DFT results

compound, space group, system, theory, result
MgZn3O4, Pmc21, "N substituting for O (site 1 of 4), 6.25% N", DFT (r2SCAN), lattice parameter a 3.230 Å; lattice parameter b 11.31 Å; c-axis lattice parameter 5.226 Å; mean dopant–neighbour distance over the 4 closest atoms 2.002 Å; lattice volume change on a per-atom basis 0.659 %
WB2, R-3m, "(11-20) surface, 7.5 Å film", DFT (PBEsol), surface energy 3.3 J/m2